First-principles data

compound & case & theory & remark & core-level Al 2p3/2 binding energy (from the vacuum level of the adsorbate-free surface, calibrated to one measured line) [eV] \\
\hline
bare (0001) surface of α-Al$_{2}$O$_{3}$ & surface Al atom (bonded to 3 O, and to F of the adsorbate; 0.4 Å above the adsorbate-free surface's top heavy atom) beside intact adsorbed BF3, surface coverage 0.73 nm⁻² & HSE06 ΔSCF on r2SCAN+rVV10 geometries & its lab check passed, but had no case like this; partly dissociated, with a bond stretched by over 18%; its calibration, in a metal, may not carry over & 79.20 \\